DFT results

formula	space group	system	method	remark	result
alpha-Al2O3	R-3c	Cl on O's site, charge +1, C2 symmetry, atom: the defect's Cl, with 4 Al and 2 O as neighbours	r2SCAN	-	on-site force constant (stiffest axis, with all other atoms held) 30.3 eV/Å²; on-site force constant (middle axis, with all other atoms held) 22.0 eV/Å²; on-site force constant (softest axis, with all other atoms held) 10.1 eV/Å²
the aqueous oxidation of the Si-Si bond of SiF3-Si(GeH3)3 (a cluster model of SiGe) by peracetic acid	-	3 further explicit waters, etchant at 1 mol/L, an alternative to the lowest path found, multistep oxidation	r²SCAN-D4/SMD//B3LYP-D4	this method missed its lab check	Gibbs energy barrier at 25 °C (largest rise from the reactants or any minimum reached first) 45.7 kJ/mol
bare a-HfO₂	-	reacted EtSH (split into C2H5S (on Hf) and H (on O)), areal coverage of 0.84 per square nanometer	r²SCAN on r²SCAN+rVV10 geometries	one small patch, and a learned potential made the glass; other products may be lower	shift of the vacuum level by the adsorbate (relative to the adsorbate-free surface) -0.10 eV
bromine-doped R3m InGaZnO₄ with a dopant concentration of 1.4×10²¹ cm⁻³ (2.78% of the oxygen sites)	-	Ga and Zn in different layers, q = 0 dopant with periodic images, nearest neighbors 1 Ga and 3 Zn, r2SCAN lattice of the undoped host, site point group m, no SOC	HSE06 on r²SCAN geometries	not checked against measurements	band velocity relative to the undoped band's (corrected for the array's band folding, at the Fermi surface) 1.03; spectral weight kept by the unfolded band (at the Fermi surface) 96 %; share of the band on Br (at the Fermi surface) 1.2 %; share of the band on the replaced atom before doping (at the Fermi surface) 1.2 %
reaction Ni(CH2CHCH2)(Cp)* → Ni(CH2CHCH2)* + (Cp)* on Ni-terminated δ-Ni2Si(100) (axes b < a < c) precovered with 3.8 Cl per nm²	-	1.05 nm² surface supercell	harmonic transition-state theory on rev-vdW-DF2	this method missed its lab check on clean surfaces' barriers; the layer rearranges into a higher form than its reference, and a lower one may exist; close to its periodic image, so may depend on the cell's size; DFT didn't follow the whole path; may be too fast, as any rise to the separated fragments isn't counted	log10 of the forward rate constant in s⁻¹ (200 °C) 8.0; log10 of the forward rate constant in s⁻¹ (300 °C) 8.9; log10 of the forward rate constant in s⁻¹ (400 °C) 9.6; log10 of the reaction probability per collision from the gas (300 °C, if the layer doesn't block it) 0.0
NiSi	Pnma, orthorhombic	Cr dopant on a Ni site	optB86b-vdW on r²SCAN geometries	not checked against measurements	solution energy (against bulk Cr and bulk Ni) 1.18 eV
amorphous In-Ga mixed oxide with a molar In-to-Ga ratio of 3:1	-	In atom (bonded to 7 O; to 6 O without the defect; 3.99 Å from the defect) at interstitial H (charge -1; as H on metal; nearest metals In at 1.8 Å, In at 1.9 Å, In at 2.9 Å, In at 3.2 Å and In at 3.3 Å)	r2SCAN	not checked against measurements; a learned potential made the glass; usually not the lowest form at this charge; without the cell's charged background, about 0.2 eV higher per unit of positive charge; with the core hole its sign may differ	initial-state In 1s binding-energy shift (relative to its element's mean in the defect-free film) -0.06 eV; initial-state In 1s binding-energy shift (relative to the same atom without the defect) -0.02 eV
LaAlO₃ glass	-	reaction Al-O + H2S → Al-SH + H-O of one molecule with one Al-O bond, for cleavage of an individual 1.73 Å Al–O bond chosen for a low-lying transition state, target Al bearing 4 O, departing O shared by 2 Al and 1 La at 114° and 138° to that bond	r²SCAN+rVV10	a learned potential made the glass; the attacked bond doesn't fully break	calculated gap of the cell at Γ (at the transition state) 4.20 eV; calculated gap of the cell at Γ (in the product) 4.02 eV
amorphous Ga-Zn mixed oxide with a molar Ga-to-Zn ratio of 1:5	-	Zn atom (bonded to 5 O; 3.70 Å from the defect) at interstitial H (charge -1; as a hydroxyl; nearest metals Zn at 2.5 Å, Zn at 2.5 Å, Zn at 2.6 Å, Zn at 2.6 Å and Zn at 2.9 Å)	LAK on r²SCAN geometries	such values missed their lab check; a learned potential made the glass; it may ionize in a larger cell; metals trap two of the electrons, and in HSE06 such forms are almost never as stable as charge +1; includes a lasting rearrangement of the glass	quadrupole coupling C_Q of ⁶⁷Zn -35.7 MHz
hydroxylated α-cristobalite SiO₂(101) (single silanols, 4.9 OH/nm²)	-	reaction O-SiHCl2* + N2O → O-SiCl2(OH)* + N2 (oxidant's insertion; following O-H* + SiHCl3 → O-SiHCl2* + HCl; the grafted Si is bonded to one O of the surface), 1.63 nm² surface cell	transition-state theory on HSE06-D3(BJ)//r²SCAN+rVV10 with a ωB97M-V cluster correction	not checked against measurements	log10 of the rate of crossing the barrier in s⁻¹ (from the gas at 1 Torr, per free site, 100 °C) -20.8; log10 of the rate of crossing the barrier in s⁻¹ (from the gas at 1 Torr, per free site, 200 °C) -15.7; log10 of the rate of crossing the barrier in s⁻¹ (from the gas at 1 Torr, per free site, 300 °C) -12.3; log10 of the rate of crossing the barrier in s⁻¹ (from the gas at 1 Torr, per free site, 400 °C) -10.0; log10 of the rate constant of crossing the barrier in s⁻¹ (from the adsorbed state, 100 °C) -14.3; log10 of the rate constant of crossing the barrier in s⁻¹ (from the adsorbed state, 200 °C) -8.7
4H-SiC (0001) bearing a single OH on each uppermost Si atom	-	ordered monolayer of the aminosilane C14H16F17NSi (O-H* + R-SiMe2(NMe2) → O-SiMe2R* + HNMe2, R = 1H,1H,2H,2H-perfluorodecyl), 1-molecule cell, 3.05 molecules/nm²	r²SCAN+rVV10 on rev-vdW-DF2 geometries	this kind of calculation missed its lab check; on the hexagonally stacked one of this polytype's two terraces; such changes were mostly too negative; the uncoated slab has two close forms, which differ in work function; the reference surface relaxed to a lower form	change in work function on coating (the step in the vacuum level, with no band bending) 1.00 eV
Al₇BN₈	Cm, monoclinic	Pt dopant on a B site, ordered phase of the alloy	r2SCAN	-	Bader charge of the Pt atom (defect charge +3) 1.20 e; Bader charge of the Pt atom (defect charge +2) 1.05 e; Bader charge of the Pt atom (defect charge +1) 0.88 e; Bader charge of the Pt atom (defect charge -2) -0.06 e; Bader charge of the Pt atom (defect charge -3) -0.61 e
monoclinic ZrO2	P21/c	interstitial C, net spin 1 μB at charge +3 and 0 μB at charge +2, in a metastable form at charge +3	HSE06	one charge is never the lowest (negative U); the host also self-traps holes; such energies were too low in their lab check	vertical photoionization energy (hole release from charge +3) 2.56 eV
rutile SnO₂	-	Ga dopant on a Sn site neighboring a H interstitial, charge 0, Cs symmetry, local vibrational mode: the 3rd highest of 4, a bend or wag of H across its bond to O	PBEsol at r²SCAN's lattice	-	harmonic wavenumber 883 cm-1
Mo at the Σ3 (111)[11̄0] STGB in bcc W	-	taking the place of tungsten atoms, 2.87 solute atoms per square nanometre	r²SCAN + Landauer transport	this method missed its lab check on pure metals' clean boundaries; may not be converged	specific resistance added to the clean boundary's 0 fΩ m²; specific resistance 1.47 fΩ m²; mean electron reflection probability 55.4 %; Landauer conductance per area 0.3770 ×10¹⁵ S/m²
a single Au adatom on Rh(111) under 3% of biaxial tension	-	-	PBEsol	-	distance to the nearest Rh atom (at its lowest site) 2.65 Å; height above the clean surface's outermost atom (at its lowest site) 2.09 Å; Bader charge (at its lowest site) -0.17 e; magnitude of its Hirshfeld spin moment (at its lowest site) 0.00 μB; energy in the hcp hollow less that in the fcc hollow 0.058 eV
diamond (C)	-	substitutional Pt dopant, charge -1, spin 3/2, about Td symmetry, nucleus: C with 4 C at 1.52 to 1.54 Å, 5.06 Å from the atom with the most spin, mean of 12 alike	r²SCAN on HSE06 geometries	in a test radical the isotropic part was over 25% off the all-electron value	isotropic ¹³C hyperfine coupling a 1.85 MHz; axial ¹³C hyperfine coupling b (A∥ = a + 2b) 0.39 MHz
perovskite KTaO3	-	(110) film at +2% biaxial strain, space group Cmm2, pseudocubic axes a ≤ b, single domain at 0 K and fixed strain	LDA	the same calculation in r2SCAN+rVV10 missed its lab check; the cell is polar, so this may be a frozen ferroelectric's response; the soft mode is very sensitive to the pseudopotentials	permittivity between fields of ±1 MV/cm (normal to the film) 100; polarization induced by 1 MV/cm (normal to the film) 8.78 μC/cm²; energy density stored at 1 MV/cm (normal to the film) 4.18 J/cm³
aqueous cleavage of the Si-O bond of Si(OH)₂-O in the ring Si(OH)₂O(SiH₂O)₃ (a cluster model of SiO₂) by H₂PO₄⁻	-	3 additional explicit water molecules, 1 M etchant, associative mechanism	LC-ωPBE-D3(BJ)/SMD//B3LYP-D4	this method missed its lab check; in ωB97M-V/SMD it lies below a neighboring minimum, so is no barrier from that side	Gibbs energy of the third transition state relative to the separated reactants (Si-O breaks, 25 °C) 63.0 kJ/mol
the aqueous cleavage of the Ge-H bond of Ge(SiH3)3-H (a cluster model of SiGe) by water (helped by NH3)	-	3 further explicit waters, etchant at 1 mol/L, direct path with no adduct	r²SCAN-D4/SMD//B3LYP-D4	this method missed its lab check; ωB97M-V's barriers for Ge and SiGe are far above those from measured etch rates	Gibbs energy barrier at 25 °C (largest rise from the reactants or any minimum reached first) 126.3 kJ/mol; log10 of the Eyring rate per bond in s⁻¹ (25 °C, 1 mol/L of etchant) -9.3
anatase TiO₂	-	interstitial Ni (Niᵢ) diffusion, path: the lowest for long-range travel, charge +2	PBEsol	not checked against measurements	migration barrier 0.53 eV
Pd₂Si	P6̄2m, hexagonal	In diffusing by the vacancy mechanism, substituting for Pd, as a complex with a vacant Pd site	optB86b-vdW on r²SCAN geometries	the same calculation in r2SCAN missed its lab check	activation energy of diffusion at a fixed vacancy concentration 1.05 eV
Ge-centred dangling bond with Si₂Ge back-bonds near the SiO₂/Si₀.₇₅Ge₀.₂₅(001) interface with Si₀.₇₅Ge₀.₂₅ at its own relaxed lattice constant	-	0.9 Å into the Si0.75Ge0.25 from interface 1, total charge 0, reaction: Ge• + H2O → Ge-OH + H	RPBE + transition-state theory with a kT/h prefactor	one path at one site in one model; the released atom ends up bonded, not free; not checked against measurements	log10 of the zero-point-corrected forward rate per second (at 125 °C) 5.9; log10 of the zero-point-corrected forward rate per second (at 400 °C) 9.0; log10 of the zero-point-corrected reverse rate per second (at 125 °C) 6.5; log10 of the zero-point-corrected reverse rate per second (at 400 °C) 9.3
amorphous Ga-Zn mixed oxide with a molar Ga-to-Zn ratio of 1:2	-	Zn atom (bonded to 3 O and 1 H; to 4 O without the defect; 1.69 Å from the defect) at an O vacancy holding two H (charge +2; as one H on metal and a hydroxyl; the missing O was bonded to 4 Zn; nearest metals Zn at 1.8 Å, Zn at 1.9 Å, Zn at 2.1 Å, Zn at 2.4 Å and Zn at 3.4 Å)	r2SCAN	not checked against measurements; a learned potential made the glass; without the cell's charged background, about 0.2 eV higher per unit of positive charge; with the core hole its sign may differ	initial-state Zn 1s binding-energy shift (relative to its element's mean in the defect-free film) 0.49 eV; initial-state Zn 1s binding-energy shift (relative to the same atom without the defect) 0.58 eV